{"compound": "CsAg₂BiS₃", "space_group": "P2₁/c, monoclinic", "method": "r2SCAN+rVV10", "calculated least direct gap with spin-orbit coupling [eV]": 0.96}